First-principles data

hybrid DFT (HSE06) predicts that F on O's site next to N on O's site in HfZrO4 (Pc) (polar orthorhombic phase, Hf and Zr in alternate (001) planes, charge +1, spin 1/2, on the O site with 1 Hf and 2 Zr at a mean 2.11 Å and the O site with 2 Hf and 1 Zr at a mean 2.11 Å, about C1 symmetry, nucleus: O with 2 Hf at 2.14 to 2.23 Å and 2 Zr at 2.14 to 2.26 Å, 2.79 Å from the atom with the most spin) (remark: this charge is never the stable one) has a ¹⁷O HFC principal value Aii (lowest in magnitude) of -6.44 MHz, a ¹⁷O A-tensor eigenvalue of intermediate magnitude of -6.51 MHz, a largest-magnitude principal value of the ¹⁷O hyperfine tensor of -19.0 MHz and a core contribution to the ¹⁷O Fermi contact term of 3.13 MHz.
hybrid DFT (HSE06) gives the silicon–zirconium complex (Si_Hf–Zr_Hf) in ferroelectric orthorhombic HfO2 (charge -1, spin 1/2, about C1 symmetry, nucleus: O with 1 Zr at 2.08 Å and 2 Hf at 2.08 to 2.19 Å, 2.56 Å from the atom with the most spin) (remark: the electron may be partly the host's own) a ¹⁷O HFC principal value Aii (lowest in magnitude) of -21.6 MHz, a ¹⁷O A-tensor eigenvalue of intermediate magnitude of -21.6 MHz, a largest-magnitude principal value of the ¹⁷O hyperfine tensor of -31.9 MHz and a core contribution to the ¹⁷O Fermi contact term of 2.13 MHz.
hybrid DFT (HSE06) predicts that vanadium replacing titanium in rutile O2Ti (P42/mnm, tetragonal) (charge 0, spin 1/2, about C2v symmetry, nucleus: O with 2 Ti at 1.89 Å and 1 V at 2.16 Å, 2.16 Å from the atom with the most spin) (remark: its structure isn't quite that of the measured centre) has a ¹⁷O HFC principal value Aii (lowest in magnitude) of -0.04 MHz, a ¹⁷O A-tensor eigenvalue of intermediate magnitude of 0.80 MHz, a largest-magnitude principal value of the ¹⁷O hyperfine tensor of 1.15 MHz and a core contribution to the ¹⁷O Fermi contact term of -0.75 MHz.
hybrid DFT (HSE06) gives the germanium–hafnium complex (Ge_Zr–Hf_Zr) in monoclinic O2Zr (charge +1, spin 1/2, about C1 symmetry, nucleus: O with 1 Ge at 1.89 Å and 2 Zr at 2.14 to 2.28 Å, 2.63 Å from the atom with the most spin) a ¹⁷O HFC principal value Aii (lowest in magnitude) of 3.25 MHz, a ¹⁷O A-tensor eigenvalue of intermediate magnitude of 3.57 MHz, a largest-magnitude principal value of the ¹⁷O hyperfine tensor of -15.8 MHz and a core contribution to the ¹⁷O Fermi contact term of 5.08 MHz.
hybrid DFT (HSE06) predicts that iridium replacing aluminum in sapphire (Al2O3) (charge -2, spin 1, about C3 symmetry, nucleus: O with 4 Al at 1.84 to 2.00 Å, 4.87 Å from the atom with the most spin, mean of 3 alike) (remark: this charge is never the stable one) has a ¹⁷O HFC principal value Aii (lowest in magnitude) of -1.30 MHz, a ¹⁷O A-tensor eigenvalue of intermediate magnitude of -1.31 MHz, a largest-magnitude principal value of the ¹⁷O hyperfine tensor of -2.29 MHz and a core contribution to the ¹⁷O Fermi contact term of 0.17 MHz.
hybrid DFT (HSE06) predicts that Ge on Y's site next to interstitial O in cubic Y2O3 (Ia-3) (charge 0, spin 1/2, on the Y site with 6 O at a mean 2.28 Å, about C1 symmetry, nucleus: O with 4 Y at 2.24 to 2.38 Å and 1 O at 2.56 Å, 2.56 Å from the atom with the most spin) (remark: this charge is never the stable one) has a ¹⁷O HFC principal value Aii (lowest in magnitude) of -6.32 MHz, a ¹⁷O A-tensor eigenvalue of intermediate magnitude of -6.48 MHz, a largest-magnitude principal value of the ¹⁷O hyperfine tensor of -28.5 MHz and a core contribution to the ¹⁷O Fermi contact term of 5.95 MHz.
hybrid DFT (HSE06) gives Hf on Si's site next to Sn on Si's site in alpha-quartz SiO2 (P3221) (charge -1, spin 1/2, about C1 symmetry, nucleus: O with 1 Si at 1.59 Å and 1 Sn at 2.06 Å, 2.06 Å from the atom with the most spin) (remark: a lower, rearranged state exists) a ¹⁷O HFC principal value Aii (lowest in magnitude) of -67.3 MHz, a ¹⁷O A-tensor eigenvalue of intermediate magnitude of -67.8 MHz, a largest-magnitude principal value of the ¹⁷O hyperfine tensor of -154 MHz and a core contribution to the ¹⁷O Fermi contact term of 23.2 MHz.
hybrid DFT (HSE06) predicts that the lithium–magnesium complex (Li_Zn–Mg_Zn) in GaInO4Zn (P2/m, monoclinic) (Ga and Zn ordered in rows, charge 0, spin 1/2, about C1 symmetry, nucleus: O with 1 Ga at 1.91 Å, 1 Li at 2.03 Å and 1 Zn at 2.03 Å, with the most spin) has a ¹⁷O HFC principal value Aii (lowest in magnitude) of 75.5 MHz, a ¹⁷O A-tensor eigenvalue of intermediate magnitude of 77.2 MHz, a largest-magnitude principal value of the ¹⁷O hyperfine tensor of -304 MHz and a core contribution to the ¹⁷O Fermi contact term of 109 MHz.
hybrid DFT (HSE06) gives La on Zr's site next to a vacancy of O in ZrSiO4 (I41/amd) (charge 0, spin 1/2, about Cs symmetry, nucleus: O with 1 Si at 1.61 Å and 2 Zr at 2.22 to 2.26 Å, 1.61 Å from the atom with the most spin) (remark: this charge is never the stable one) a ¹⁷O HFC principal value Aii (lowest in magnitude) of -40.0 MHz, a ¹⁷O A-tensor eigenvalue of intermediate magnitude of -41.3 MHz, a largest-magnitude principal value of the ¹⁷O hyperfine tensor of -83.0 MHz and a core contribution to the ¹⁷O Fermi contact term of 10.3 MHz.
hybrid DFT (HSE06) gives the arsenic–silicon complex (As_Ge–Si_Ge) in rutile GeO2 (charge 0, spin 1/2, about C2v symmetry, nucleus: O with 3 Ge at 1.88 to 1.90 Å, 4.34 Å from the atom with the most spin, mean of 2 alike) (remark: this charge is never the stable one) a ¹⁷O HFC principal value Aii (lowest in magnitude) of -17.9 MHz, a ¹⁷O A-tensor eigenvalue of intermediate magnitude of -18.0 MHz, a largest-magnitude principal value of the ¹⁷O hyperfine tensor of -21.9 MHz and a core contribution to the ¹⁷O Fermi contact term of 0.59 MHz.
hybrid DFT (HSE06) predicts that nickel replacing tin in rutile O2Sn (P42/mnm, tetragonal) (charge -2, spin 1, about D2h symmetry, nucleus: O with 2 Sn at 1.99 to 2.01 Å and 1 Ni at 2.09 Å, 2.09 Å from the atom with the most spin, mean of 4 alike) has a ¹⁷O HFC principal value Aii (lowest in magnitude) of -18.7 MHz, a ¹⁷O A-tensor eigenvalue of intermediate magnitude of -18.9 MHz, a largest-magnitude principal value of the ¹⁷O hyperfine tensor of -29.7 MHz and a core contribution to the ¹⁷O Fermi contact term of 1.98 MHz.
hybrid DFT (HSE06) predicts that the germanium–oxygen complex (Ge_Ga–O_i) in beta-Ga2O3 (C2/m, monoclinic) (charge 0, spin 1/2, on the Ga site with 4 O at a mean 1.84 Å, about C1 symmetry, nucleus: O with 3 Ga at 1.86 to 1.95 Å and 1 O at 2.00 Å, 2.0 Å from the atom with the most spin) (remark: this charge is never the stable one) has a ¹⁷O HFC principal value Aii (lowest in magnitude) of -28.2 MHz, a ¹⁷O A-tensor eigenvalue of intermediate magnitude of -28.5 MHz, a largest-magnitude principal value of the ¹⁷O hyperfine tensor of -197 MHz and a core contribution to the ¹⁷O Fermi contact term of 48.1 MHz.
hybrid DFT (HSE06) predicts that technetium replacing titanium in tetragonal O3SrTi (I4/mcm, tetragonal) (charge 0, spin 3/2, about C1 symmetry, nucleus: O with 2 Ti at 1.88 to 2.04 Å and 2 Sr at 2.66 to 2.70 Å, 4.4 Å from the atom with the most spin) (remark: some of the distortion may be the host's own) has a ¹⁷O HFC principal value Aii (lowest in magnitude) of 0.15 MHz, a ¹⁷O A-tensor eigenvalue of intermediate magnitude of 0.16 MHz, a largest-magnitude principal value of the ¹⁷O hyperfine tensor of -0.97 MHz and a core contribution to the ¹⁷O Fermi contact term of 0.20 MHz.
hybrid DFT (HSE06) gives cobalt replacing hafnium in hafnon (HfO4Si) (charge +1, spin 3, about C1 symmetry, nucleus: O with 1 Si at 1.72 Å and 1 Hf at 2.41 Å, 2.34 Å from the atom with the most spin) (remark: a lower, rearranged state exists; the ground state is unsure) a ¹⁷O HFC principal value Aii (lowest in magnitude) of 4.91 MHz, a ¹⁷O A-tensor eigenvalue of intermediate magnitude of 8.13 MHz, a largest-magnitude principal value of the ¹⁷O hyperfine tensor of -55.0 MHz and a core contribution to the ¹⁷O Fermi contact term of 18.4 MHz.
hybrid DFT (HSE06) predicts that Na on Zn's site next to a vacancy of O in wurtzite ZnO (P63mc) (charge 0, spin 1/2, about Cs symmetry, nucleus: O with 4 Zn at 1.93 to 2.01 Å, 3.24 Å from the atom with the most spin, mean of 2 alike) (remark: this charge is never the stable one) has a ¹⁷O HFC principal value Aii (lowest in magnitude) of -18.5 MHz, a ¹⁷O A-tensor eigenvalue of intermediate magnitude of -18.5 MHz, a largest-magnitude principal value of the ¹⁷O hyperfine tensor of -32.3 MHz and a core contribution to the ¹⁷O Fermi contact term of 3.43 MHz.